monoclinic HfTi2Pt4Sb4 (C2, #5)
functional: DFT (r2SCAN)
energy relative to the I-42m ordering: -2.647 meV atom⁻¹

monoclinic Mg2ZnHgSSe3 (Pm, #6), under an applied pressure of 4 GPa
functional: hybrid DFT (HSE06)
calculated minimum vertical band gap: 2.038 eV
hole effective mass mh* harmonically averaged over directions: 0.383 mₑ